First-principles data

According to vdW-DF-cx, Ag_{Pd} (site 1 of 2) in tetragonal Sr8Pd5Au (I-4) (with 20% silver) has a density of states within about 0.4 eV of the Fermi level of 0.479 states/eV per atom.

According to hybrid DFT (HSE06), cubic Ta3Mo13 (Pm-3m) (remark: doubtful) has a density of states within about 0.4 eV of the Fermi level of 0.357 states/eV per atom.

At the mBEEF level, Sc_{Ti} in delta-titanium(III) nitride (with 12.5% scandium) shows a density of states within about 0.4 eV of the Fermi level of 0.402 states/eV per atom.

At the DFT (PBEsol) level, Zr_{Ta}^{×} (site 1 of 3) in trigonal ZrTaC2 (P3m1) (36-atom supercell) shows a density of states within about 0.4 eV of the Fermi level of 0.265 states/eV per atom.